Computed values

compound	symmetry	case	method	remark	result
CaAl4S7	Pmn21	Ca vacancy	r2SCAN with HSE06 band edges	further charges may be stable	PL FWHM (300 K, electron capture, initial charge -1) 0.38 eV
Ca5P3H(10-11)	No. 193	half a plane of Ca2H termination above P, from the bulk band edges	HSE06	-	VBM depth below vacuum 3.21 eV
CdPoI	No. 12	-	r2SCAN+rVV10	-	distance to the convex hull 27 meV atom⁻¹; cohesive energy 2.18 eV atom⁻¹; mass density 6.45 g/cm^3; formation energy per atom including spin-orbit coupling -0.383 eV atom⁻¹
Co3TbB2(0001)	No. 191	half a plane of Co termination above TbB2	r2SCAN	-	outward relaxation of surface Co atoms relative to the slab center -0.43 Å